bare (001)-oriented monoclinic HfO2 surface, ordered monolayer of the thiol C12H10S (R-SH → RS* + H*, R = biphenyl-4-yl, H* on a surface anion), 3.79 × 10¹⁴ molecules/cm², 2 per cell | rev-vdW-DF2 (remark: this kind of calculation missed its lab check; such changes were mostly too negative) | change in work function on coating (the step in the vacuum level, with no band bending) -1.29 eV